DFT results

V-doped SiGe (F-43m, 3.7×10²⁰ cm⁻³, 1.56% of Si sites substituted), ordered alloy, periodic dopants (q = 0, site sym. -43m), undoped r2SCAN cell; DFT-r2SCAN (remark: not checked against measurements); mean NN distance d_NN of V: 2.458 Å; displacement of the V atom from its ideal lattice site: 0.00 Å; magnetic moment per dopant atom: 2.5 μ_B; average nearest-neighbor distance of the replaced atom in the undoped crystal: 2.402 Å